GGA-PBEsol run on Na2In (C222_1), r²SCAN meta-GGA geometry, axes labelled b, c, a from longest to shortest (remark: its Fermi surface is small, so slight doping could change this greatly) finished: areal ballistic conductance for transport normal to the (001) plane = 0.0460 ×10¹⁵ S/m², areal ballistic conductance for transport normal to the (100) plane = 0.0454 ×10¹⁵ S/m², areal ballistic conductance for transport normal to the (010) plane = 0.0387 ×10¹⁵ S/m², areal ballistic conductance for transport normal to the (110) plane = 0.0433 ×10¹⁵ S/m², areal ballistic conductance for transport normal to the (101) plane = 0.0458 ×10¹⁵ S/m², areal ballistic conductance for transport normal to the (011) plane = 0.0450 ×10¹⁵ S/m²
LAK run on Pt3Sb2 (Ibam), r²SCAN meta-GGA geometry, axes labelled b, a, c from longest to shortest finished: areal ballistic conductance for transport normal to the (001) plane = 0.335 ×10¹⁵ S/m², areal ballistic conductance for transport normal to the (100) plane = 0.270 ×10¹⁵ S/m², areal ballistic conductance for transport normal to the (010) plane = 0.302 ×10¹⁵ S/m², areal ballistic conductance for transport normal to the (110) plane = 0.301 ×10¹⁵ S/m², areal ballistic conductance for transport normal to the (101) plane = 0.312 ×10¹⁵ S/m², areal ballistic conductance for transport normal to the (011) plane = 0.335 ×10¹⁵ S/m²
r2SCAN + spin-orbit coupling run on Cu3Ti-type Cu3Sn, a < b setting (remark: not checked against measurements) finished: areal ballistic conductance for transport normal to the (001) plane = 0.729 ×10¹⁵ S/m², areal ballistic conductance for transport normal to the (100) plane = 0.741 ×10¹⁵ S/m², areal ballistic conductance for transport normal to the (010) plane = 0.791 ×10¹⁵ S/m², areal ballistic conductance for transport normal to the (110) plane = 0.790 ×10¹⁵ S/m², areal ballistic conductance for transport normal to the (101) plane = 0.778 ×10¹⁵ S/m², areal ballistic conductance for transport normal to the (011) plane = 0.752 ×10¹⁵ S/m²
HSE run on LuPd2Ge (Pnma), structure relaxed with r2SCAN, axes chosen so that a > b > c finished: areal ballistic conductance for transport normal to the (001) plane = 0.177 ×10¹⁵ S/m², areal ballistic conductance for transport normal to the (100) plane = 0.173 ×10¹⁵ S/m², areal ballistic conductance for transport normal to the (010) plane = 0.290 ×10¹⁵ S/m², areal ballistic conductance for transport normal to the (110) plane = 0.231 ×10¹⁵ S/m², areal ballistic conductance for transport normal to the (101) plane = 0.185 ×10¹⁵ S/m², areal ballistic conductance for transport normal to the (011) plane = 0.224 ×10¹⁵ S/m²
r²SCAN run on TiCu4 (Pnma), r2SCAN structure, axes b < a < c finished: areal ballistic conductance for transport normal to the (001) plane = 0.434 ×10¹⁵ S/m², areal ballistic conductance for transport normal to the (100) plane = 0.443 ×10¹⁵ S/m², areal ballistic conductance for transport normal to the (010) plane = 0.562 ×10¹⁵ S/m², areal ballistic conductance for transport normal to the (110) plane = 0.514 ×10¹⁵ S/m², areal ballistic conductance for transport normal to the (101) plane = 0.435 ×10¹⁵ S/m², areal ballistic conductance for transport normal to the (011) plane = 0.541 ×10¹⁵ S/m²
HSE run on MgIn3 (Pm-3m) (remark: not checked against measurements) finished: areal ballistic conductance for transport normal to the (001) plane = 0.789 ×10¹⁵ S/m², areal ballistic conductance for transport normal to the (110) plane = 0.802 ×10¹⁵ S/m², areal ballistic conductance for transport normal to the (111) plane = 0.785 ×10¹⁵ S/m², ballistic conductance per area, mean over all planes = 0.794 ×10¹⁵ S/m²
r²SCAN run on Mg2Ga (P-62c), r2SCAN-optimized geometry finished: areal ballistic conductance for transport normal to the (0001) plane = 0.432 ×10¹⁵ S/m², areal ballistic conductance for transport normal to the (10-10) plane = 0.304 ×10¹⁵ S/m², areal ballistic conductance for transport normal to the (11-20) plane = 0.303 ×10¹⁵ S/m², areal ballistic conductance for transport normal to the (10-11) plane = 0.395 ×10¹⁵ S/m²
GGA-PBEsol run on NbRuP (Pnma), r2SCAN structure, axes b < a < c finished: areal ballistic conductance for transport normal to the (001) plane = 0.142 ×10¹⁵ S/m², areal ballistic conductance for transport normal to the (100) plane = 0.199 ×10¹⁵ S/m², areal ballistic conductance for transport normal to the (010) plane = 0.220 ×10¹⁵ S/m², areal ballistic conductance for transport normal to the (110) plane = 0.223 ×10¹⁵ S/m², areal ballistic conductance for transport normal to the (101) plane = 0.178 ×10¹⁵ S/m², areal ballistic conductance for transport normal to the (011) plane = 0.211 ×10¹⁵ S/m²
r2SCAN + spin-orbit coupling run on ZrPd (Cmcm), r2SCAN structure, axes a < c < b (remark: the lattice has imaginary phonons at 295 K in one or more functionals) finished: areal ballistic conductance for transport normal to the (111) plane = 0.449 ×10¹⁵ S/m²
LAK run on Ta2Se (P4/nmm), r2SCAN-optimized geometry (remark: without dispersion, so weakly bound layers or chains may lie too far apart) finished: areal ballistic conductance for transport normal to the (001) plane = 0.207 ×10¹⁵ S/m², areal ballistic conductance for transport normal to the (100) plane = 0.400 ×10¹⁵ S/m², areal ballistic conductance for transport normal to the (110) plane = 0.365 ×10¹⁵ S/m², areal ballistic conductance for transport normal to the (101) plane = 0.388 ×10¹⁵ S/m², areal ballistic conductance for transport normal to the (111) plane = 0.363 ×10¹⁵ S/m²
r2SCAN + spin-orbit coupling run on Y3In5 (Cmcm), DFT-r2SCAN optimised structure, b0 < a0 < c0 finished: areal ballistic conductance for transport normal to the (001) plane = 0.320 ×10¹⁵ S/m², areal ballistic conductance for transport normal to the (100) plane = 0.341 ×10¹⁵ S/m², areal ballistic conductance for transport normal to the (010) plane = 0.263 ×10¹⁵ S/m², areal ballistic conductance for transport normal to the (110) plane = 0.297 ×10¹⁵ S/m², areal ballistic conductance for transport normal to the (101) plane = 0.322 ×10¹⁵ S/m², areal ballistic conductance for transport normal to the (011) plane = 0.297 ×10¹⁵ S/m²
HSE run on BaPd2P2 (P4/mmm), r2SCAN-optimized geometry finished: areal ballistic conductance for transport normal to the (001) plane = 0.246 ×10¹⁵ S/m², areal ballistic conductance for transport normal to the (100) plane = 0.332 ×10¹⁵ S/m², areal ballistic conductance for transport normal to the (110) plane = 0.405 ×10¹⁵ S/m², areal ballistic conductance for transport normal to the (101) plane = 0.333 ×10¹⁵ S/m², areal ballistic conductance for transport normal to the (111) plane = 0.379 ×10¹⁵ S/m²
r²SCAN run on La2Cu2In (P4/mbm), r2SCAN-optimized geometry finished: areal ballistic conductance for transport normal to the (001) plane = 0.469 ×10¹⁵ S/m², areal ballistic conductance for transport normal to the (100) plane = 0.366 ×10¹⁵ S/m², areal ballistic conductance for transport normal to the (110) plane = 0.355 ×10¹⁵ S/m², areal ballistic conductance for transport normal to the (101) plane = 0.469 ×10¹⁵ S/m², areal ballistic conductance for transport normal to the (111) plane = 0.464 ×10¹⁵ S/m²
LAK run on Re2P (Pnma), DFT-r2SCAN optimised structure, b0 < a0 < c0 finished: areal ballistic conductance for transport normal to the (001) plane = 0.593 ×10¹⁵ S/m², areal ballistic conductance for transport normal to the (100) plane = 0.481 ×10¹⁵ S/m², areal ballistic conductance for transport normal to the (010) plane = 0.577 ×10¹⁵ S/m², areal ballistic conductance for transport normal to the (110) plane = 0.544 ×10¹⁵ S/m², areal ballistic conductance for transport normal to the (101) plane = 0.523 ×10¹⁵ S/m², areal ballistic conductance for transport normal to the (011) plane = 0.592 ×10¹⁵ S/m²
r²SCAN run on PdSn (Pnma), r2SCAN structure, axes b < a < c finished: areal ballistic conductance for transport normal to the (111) plane = 0.470 ×10¹⁵ S/m²
r²SCAN run on LaRh3Si2 (Imma), r²SCAN meta-GGA geometry, axes labelled b, a, c from longest to shortest finished: areal ballistic conductance for transport normal to the (111) plane = 0.192 ×10¹⁵ S/m²
GGA-PBEsol run on AlB2-type yttrium diboride (P6/mmm), r2SCAN-optimized geometry finished: areal ballistic conductance for transport normal to the (0001) plane = 0.550 ×10¹⁵ S/m², areal ballistic conductance for transport normal to the (10-10) plane = 0.695 ×10¹⁵ S/m², areal ballistic conductance for transport normal to the (11-20) plane = 0.694 ×10¹⁵ S/m², areal ballistic conductance for transport normal to the (10-11) plane = 0.665 ×10¹⁵ S/m²
r2SCAN + spin-orbit coupling run on Zr3Al (Pm-3m), r2SCAN structure finished: areal ballistic conductance for transport normal to the (001) plane = 0.515 ×10¹⁵ S/m², areal ballistic conductance for transport normal to the (110) plane = 0.513 ×10¹⁵ S/m², areal ballistic conductance for transport normal to the (111) plane = 0.496 ×10¹⁵ S/m²
HSE run on CaZnSn (P6_3mc), r2SCAN-optimized geometry finished: areal ballistic conductance for transport normal to the (0001) plane = 0.0512 ×10¹⁵ S/m², areal ballistic conductance for transport normal to the (10-10) plane = 0.0756 ×10¹⁵ S/m², areal ballistic conductance for transport normal to the (11-20) plane = 0.0765 ×10¹⁵ S/m², areal ballistic conductance for transport normal to the (10-11) plane = 0.0711 ×10¹⁵ S/m²
HSE run on Y5Ge3C (P6_3/mcm), r2SCAN-optimized geometry finished: areal ballistic conductance for transport normal to the (0001) plane = 0.364 ×10¹⁵ S/m², areal ballistic conductance for transport normal to the (10-10) plane = 0.132 ×10¹⁵ S/m², areal ballistic conductance for transport normal to the (11-20) plane = 0.132 ×10¹⁵ S/m², areal ballistic conductance for transport normal to the (10-11) plane = 0.293 ×10¹⁵ S/m²
r²SCAN run on SrIrIn2 (Cmcm), r²SCAN meta-GGA geometry, axes labelled b, c, a from longest to shortest finished: areal ballistic conductance for transport normal to the (111) plane = 0.483 ×10¹⁵ S/m²
LAK run on LiAu3 (Pm-3m), r2SCAN-optimized geometry finished: areal ballistic conductance for transport normal to the (001) plane = 0.647 ×10¹⁵ S/m², areal ballistic conductance for transport normal to the (110) plane = 0.687 ×10¹⁵ S/m², areal ballistic conductance for transport normal to the (111) plane = 0.690 ×10¹⁵ S/m²
GGA-PBEsol run on 1T-rhodium ditelluride (P-3m1), r2SCAN-optimized geometry (remark: without dispersion, so weakly bound layers or chains may lie too far apart) finished: areal ballistic conductance for transport normal to the (0001) plane = 0.441 ×10¹⁵ S/m², areal ballistic conductance for transport normal to the (10-10) plane = 0.611 ×10¹⁵ S/m², areal ballistic conductance for transport normal to the (11-20) plane = 0.611 ×10¹⁵ S/m², areal ballistic conductance for transport normal to the (10-11) plane = 0.568 ×10¹⁵ S/m²
HSE run on Pd2Ga (Pnma), DFT-r2SCAN optimised structure, b0 < a0 < c0 finished: areal ballistic conductance for transport normal to the (001) plane = 0.631 ×10¹⁵ S/m², areal ballistic conductance for transport normal to the (100) plane = 0.419 ×10¹⁵ S/m², areal ballistic conductance for transport normal to the (010) plane = 0.601 ×10¹⁵ S/m², areal ballistic conductance for transport normal to the (110) plane = 0.551 ×10¹⁵ S/m², areal ballistic conductance for transport normal to the (101) plane = 0.504 ×10¹⁵ S/m², areal ballistic conductance for transport normal to the (011) plane = 0.639 ×10¹⁵ S/m²